First-principles data

1. monoclinic Al₇BN₈ in Cm, Sb dopant on an Al site, atomically ordered alloy, substitution at the 4b Wyckoff site, 4 neighbouring N atoms, average site–N distance 1.90 Å: r²SCAN local moment on the Sb atom (charge -3, in its PAW sphere) 0.21 μB